DFT results

Within r²SCAN, Ta on Si's site in zinc-blende GeSi (F-43m) is found to have a closest tantalum–germanium distance, charge state 0 of 2.51 Å, a tantalum displacement from the lattice site in the 0 charge state of 0.15 Å, a closest tantalum–germanium distance, charge state -1 of 2.49 Å and a tantalum displacement from the lattice site in the -1 charge state of 0.05 Å.